Within DFT (r2SCAN), tetragonal Ag₂AsCs [P4/nmm, no. 129] is found to have a bulk modulus of 26 GPa.
orthorhombic Br₆CsLiW [Pmmm, no. 47] was studied in r²SCAN+rVV10, where its formation energy equals -1.02 eV/atom.